First-principles data

We ran r2SCAN-L on ThSi2-type YSi$_2$ and found that its DOS within ~0.2 eV of E$_F$ is 0.412 states/eV per atom.
We ran mBEEF on LiMgRhH$_6$ [F$\bar{4}$3m] and found that its E$_{form}$ is -0.38 eV atom⁻¹.